First-principles data

LDA gives SrCaAu2P2 (Imm2, No. 44) an energy relative to the composition-weighted average of SrAuP and CaAuP in their P63/mmc forms of 10.47 meV atom⁻¹.